Simulation summary

[r2SCAN-D4//ωB97X-D3(BJ)] gas-phase ion-pair formation e⁻ + SiCpH3 → SiCpH2⁺ + H⁻ + e⁻ (remark: not checked against measurements): thermochemical threshold at 0 K = 9.17 eV
[DFT-r2SCAN] amorphous InGaZnO4, O atom (bonded to 2 In, 1 Ga and 1 Zn; 3.69 Å from the defect) at an O vacancy (charge 0; the missing O was bonded to 2 In and 1 Ga; nearest metals In at 1.4 Å, Ga at 1.7 Å, In at 2.2 Å, Ga at 3.7 Å and Ga at 3.7 Å) (remark: such values missed their lab check; a learned potential made the glass): C_Q(¹⁷O) = 2.87 MHz, quadrupole asymmetry parameter η = 0.72
[LAK on r2SCAN geometries] amorphous oxide with a metal composition of In:Ga:Zn = 2:1:1, O atom (bonded to 3 In and 1 Ga; 2.67 Å from the defect) at interstitial H (charge -1; as a hydroxyl; nearest metals In at 2.6 Å, Zn at 2.6 Å, In at 2.6 Å, In at 2.6 Å and Zn at 2.7 Å) (remark: such values missed their lab check; a learned potential made the glass; it may ionize in a larger cell; metals trap two of the electrons, and in HSE06 such forms are almost never as stable as charge +1): C_Q(¹⁷O) = 3.02 MHz
[a collision-limit estimate on ωB97M-V//PBE0-D3(BJ)] gas-phase reaction HfCl4(PH3) → HfCl4 + PH3 (remark: not checked against measurements): maximum possible log10 k∞ at 200 °C, k∞ in s⁻¹ = 12.6
[r2SCAN+rVV10] MFM capacitor at V = 0 (film: Pca21 Hf0.5Zr0.5O2 (111), both electrodes: Ru (0001)), t_FE = 6 cation layers, ordered cations, hcp-Ru strained to the FE lattice, abrupt monodomain model, P vs. cubic fluorite, 1/2 extra H per outermost cation at the FE/top electrode interface, P_down state (remark: not checked against measurements): n-type Schottky barrier shift at the top interface with respect to the stoichiometric case = 0.08 eV
[DFT-r2SCAN] O monovacancy next to 2 La substituted for 2 Hf near the interface of amorphous In2O3 capped with amorphous HfO2, 5.4 Å deep in a-HfO2, measured from interface 1 (remark: one site in one model; the same calculation in HSE06 missed its lab check): E(+2/0) − E_V, with E_V of amorphous In2O3 = 0.44 eV
[a collision-limit estimate on CCSD(T)//PBE0-D3(BJ)] gas-phase reaction WO2Cl2 → WOCl2 + O (remark: not checked against measurements; a ground state's spin is unsure): maximum possible log10 k∞ at 200 °C, k∞ in s⁻¹ = -57.0, maximum possible log10 k∞ at 300 °C, k∞ in s⁻¹ = -43.9, maximum possible log10 k∞ at 400 °C, k∞ in s⁻¹ = -34.7
[HSE06-D3(BJ)//r2SCAN+rVV10] α-cristobalite SiO2(101) surface with 4.9 single silanol groups/nm², reaction O-H* + SiH3(NSi2H6) → O-SiH2(NSi2H6)* + H2 (first ligand exchange), periodic cell with a 1.63 nm² cross section: theoretical thin-slab E_g including surface states prior to reaction = 7.75 eV, highest occupied level of the slab relative to the vacuum level before the reaction = -9.19 eV, lowest unoccupied orbital energy of the unreacted slab on the vacuum scale = -1.44 eV, theoretical band gap of the thin slab at the transition state (surface states included) = 5.81 eV, theoretical E_gap (thin slab, incl. surface states, after reaction, any gas product removed) = 6.35 eV, vacuum-referenced highest occupied level of the reacted slab once any volatile product has desorbed = -7.63 eV
[LC-ωPBE-D3(BJ)/SMD//B3LYP-D4] oxidative attack of H2O2 on the Si–Ge bond of the SiH(GeH3)2–GeH3 cluster model of SiGe in water, one-step oxidation pathway at c_etchant = 1 M, model with 3 additional explicit H₂O (remark: this method missed its lab check; the change with temperature is unreliable; ωB97M-V's barriers for Ge and SiGe are far above those from measured etch rates): log10 of the reaction rate per bond in 1/s from the Eyring equation at 80 °C with 1 M etchant = -14.0
[ωB97M-V/SMD//B3LYP-D4] aqueous-phase GeF3-OSiH3, reactant, before attack at the bond written as a dash: Wiberg bond order (WBO) of the germanium–oxygen bond to the leaving group = 0.84, partial charge on the central Ge from IAO population analysis = 2.02 e, IAO charge q(O) of the leaving atom = -0.96 e, E_HOMO = -11.605 eV, LUMO energy level (E_LUMO, potentially a diffuse state) = 0.129 eV
[PBEsol on r2SCAN geometries] TiC (No. 225), ruthenium dopant on a carbon site (remark: not checked against measurements): heat of solution of ruthenium (references: bulk Ru, diamond-phase carbon) = 5.95 eV
[HISS] H_i in the interfacial region of Al2O3 on Si(001), 0.2 Å into the Si from interface 2, the lower (001) face of Si against Al2O3, bonded to 1 O at charge +1, bonded to 1 Si at charge -1 (remark: one site in one model; a metastable level in HSE06; the same calculation in HSE06 missed its lab check): E_t − E_v (+1/0), Si = 1.05 eV, E_t − E_v (0/-1), Si = 0.64 eV
[DFT-r2SCAN] amorphous oxide of In and Zn in the atomic ratio 1:3, O atom (bonded to 1 In and 3 Zn; 2.81 Å from the defect) at interstitial H (charge -1; as a hydroxyl; nearest metals Zn at 2.3 Å, Zn at 2.3 Å, Zn at 2.4 Å, Zn at 2.5 Å and Zn at 2.7 Å) (remark: such values missed their lab check; a learned potential made the glass; it may ionize in a larger cell; metals trap two of the electrons, and in HSE06 such forms are almost never as stable as charge +1; includes a lasting rearrangement of the glass; the sign means little, as η is near 1): C_Q(¹⁷O) = -2.80 MHz, quadrupole asymmetry parameter η = 0.94
[PBE0-D3(BJ)//ωB97X-D3(BJ)] gas-phase ion-pair formation e⁻ + HfCpMe2 → HfMe2⁺ + Cp⁻ + e⁻ (remark: not checked against measurements): thermochemical threshold at 0 K = 8.96 eV
[DFT-r2SCAN] O occupying an interstitial site at the CsCl-type NiAl Σ5 (310)/[001] symmetric tilt grain boundary, solute coverage 1.29 atoms/nm² (remark: not checked against measurements): lowest segregation energy relative to the same kind of site in bulk NiAl (negative if bound) = -2.10 eV
[DFT-PBEsol] polar orthorhombic (Pca21) Hf0.5Zr0.5O2 with Al on 3.12% of the cation sites and F on 1.56% of the anion sites, relaxed lattice parameters and positions (zero stress), one Zr16Hf15AlO63F SQS, no configurational averaging (remark: not checked against measurements): isotropic aggregate bulk modulus, (K_V + K_R)/2 = 206 GPa, Hill shear modulus, G_H = 104 GPa